DFT results

Within DFT (LDA), Hf2Pt2SSe7 (space group P3m1) is found to have a near-Fermi-level density of states (DOS, window half-width ≈ 0.4 eV) of 0.150 states/eV per atom.
Within DFT (r2SCAN), hessite (disilver telluride) ([010], [100] shear strain component = +4.5%) (remark: doubtful) is found to have a near-Fermi-level density of states (DOS, window half-width ≈ 0.4 eV) of 0.041 states/eV per atom.
Within DFT (PBE), InCuO (space group Cmme) is found to have a near-Fermi-level density of states (DOS, window half-width ≈ 0.4 eV) of 0.157 states/eV per atom.
Mn3S4 (space group Fd-3m) (+3.6% biaxial strain parallel to (111), zero out-of-plane strain) was studied in DFT (PBE), where its near-Fermi-level density of states (DOS, window half-width ≈ 0.4 eV) equals 0.562 states/eV per atom, its electron spin polarization in an energy window around E_F equals 72.10 % and its largest single-site spin moment (m_max) equals 3.904 μ_B.
Within r2SCAN+D3(BJ), NbSeS (space group P-3m1) (using the MoSeS cell parameters) is found to have a near-Fermi-level density of states (DOS, window half-width ≈ 0.4 eV) of 0.708 states/eV per atom.
Ti6GaAl5 (space group C2/m) was studied in DFT (LDA), where its near-Fermi-level density of states (DOS, window half-width ≈ 0.4 eV) equals 0.851 states/eV per atom.
WTaAl4 (space group Imma) was studied in DFT (r2SCAN), where its near-Fermi-level density of states (DOS, window half-width ≈ 0.4 eV) equals 0.519 states/eV per atom.
Within DFT (PBEsol), Nb4C3Si MAX phase ([0001], [1-100] shear strain component = +1.2%) is found to have a near-Fermi-level density of states (DOS, window half-width ≈ 0.4 eV) of 0.435 states/eV per atom, an E_strain of 1.152 meV per atom and a shear stress of 2.484 GPa.
Within DFT (PBEsol), Ta6NbC7 (space group Immm) (+2% biaxial strain parallel to (010)) is found to have a near-Fermi-level density of states (DOS, window half-width ≈ 0.4 eV) of 0.333 states/eV per atom, an E_strain of 22.67 meV per atom and a ⟨σ_∥⟩ (tension positive) of 15.55 GPa.
Within DFT (PBEsol), TaTi3Zn2Si2 (space group Cmcm) is found to have a near-Fermi-level density of states (DOS, window half-width ≈ 0.4 eV) of 0.591 states/eV per atom and a configurational energy (Fmm2 ordering taken as zero) of -22.20 meV per atom.
SnSb (tin antimonide) (space group P6_3/mmc) was studied in DFT (PBEsol), where its near-Fermi-level density of states (DOS, window half-width ≈ 0.4 eV) equals 0.464 states/eV per atom.
ordered W0.375Mo0.625N (space group P3m1) (at 6 gigapascals) was studied in DFT (PBEsol), where its near-Fermi-level density of states (DOS, window half-width ≈ 0.4 eV) equals 0.366 states/eV per atom.
NbTi3O8 (space group P2/m) ([010], [001] shear strain component = +1.5%) was studied in RPBE (remark: doubtful), where its near-Fermi-level density of states (DOS, window half-width ≈ 0.4 eV) equals 0.343 states/eV per atom.
Within DFT (r2SCAN), HfTi3AlN3 (space group P-6m2) is found to have a near-Fermi-level density of states (DOS, window half-width ≈ 0.4 eV) of 0.279 states/eV per atom.
Within DFT (PBE), W2VCrN4 (space group Pmm2) (+2% axial strain along [100] at fixed cross-section) is found to have a near-Fermi-level density of states (DOS, window half-width ≈ 0.4 eV) of 0.562 states/eV per atom, an E_strain of 6.521 meV per atom and a σ_uniaxial (tensile > 0) of 11.01 GPa.
Within DFT (r2SCAN), Nb2WVO8 (space group Cmm2) (-1.5% biaxial strain parallel to (001)) is found to have a near-Fermi-level density of states (DOS, window half-width ≈ 0.4 eV) of 0.266 states/eV per atom, an electron spin polarization in an energy window around E_F of 31.10 %, a largest single-site spin moment (m_max) of 1.998 μ_B, an E_strain of 7.211 meV per atom and a ⟨σ_∥⟩ (tension positive) of -6.543 GPa.